Calculated properties

* diamond (C) containing 10^18.82 B atoms/cm³, synthesized in 10^−1 bar of hydrogen at 1100 °C and subsequently heat-treated at 700 °C: r2SCAN (remark: hydrogen from H2 or its compound with the anion, whichever gives it the lower chemical potential) log₁₀ of the hole density in cm⁻³ 17.59, dopant supersaturation -0.252 eV
* CaPt [Pm-3m]: PBE total magnetic moment per atom 0.00 μB per atom
* calcium manganese oxide CaMn2O5 [C2/m]: r2SCAN+U volume per atom 10.7 Å³/atom
* sodium terbium chloride Na3TbCl6 [P21/c]: r2SCAN+rVV10 (remark: 4f levels left out) calculated band gap 5.81 eV
* Al3InAs4 on +1%-strained AlGaAsSb (anion first): LDA (remark: positive if it keeps its carrier in the second material) offset between the valence band maxima 0.471 eV, conduction-band offset ΔE_c 0.281 eV
* rhodium beryllium silicide Rh2BeSi [P21]: r²SCAN heat of formation -0.71 eV atom⁻¹
* YOBr [P4/nmm]: rev-vdW-DF2 heat of formation -3.08 eV atom⁻¹
* Tl3SeBr [Cmcm]: HSE06 calculated band gap 0.53 eV
* Er-Pt compound Er3Pt2 [C2/m]: r²SCAN (remark: 4f moments left out) maximum atomic magnetic moment μ_max 0.06 μB, J_s 0.03 T, magnitude of the spin polarization at the Fermi level 15 %
* Y-Zr-Cu-Al compound Y2Zr2Cu7Al4 [Cmm2]: r²SCAN decomposition energy (negative if stable) 47 meV/atom
* sodium barium oxide Na4BaO3 [C2/m], element: Na, temperature: 600, vacancies: 2: PET-MAD corrected by r2SCAN, by classical dynamics (remark: the mean slope of a curved Arrhenius plot) Arrhenius activation energy of sodium diffusivity with 2% of sodium sites unoccupied from MD simulations using a DFT-corrected machine-learning potential 0.56 eV
* GaIn3As3P (ε = −1.8%): HSE with spin-orbit coupling, exact exchange interpolated by composition height of the lowest side valley (X or L) 0.444 eV
* Al-doped 4H-SiC (N_Al = 10^18 cm⁻³, T_growth = 1800 °C, anion share = 0.8): HSE06 defect energies with PBEsol corrections in mass action log₁₀ of the hole density in cm⁻³ 17.05, log10 of the number of compensating elementary charges per cm³ 12.74, decimal logarithm of the solubility in atoms per cubic centimetre 19.77, dopant supersaturation -1.32 eV
* CsCl-type YPd, (211) surface plane: PBE E_vac − E_F 3.10 eV
* calcium sulfide CaS [F-43m]: r²SCAN calculated density 1.93 g/cc, cohesive energy E_c 4.66 eV atom⁻¹; vs experiment: CaS (Fm-3m): cohesive energy 222 kcal/mol, or 4.81 eV per atom; CaS (cubic, Fm-3m): density 2.61 g/cm³ (theoretical density)
* Si: silicon with 1 P added and 3 Si removed, in charge state −1, structure cf1706: r²SCAN energy change from the start -0.85 eV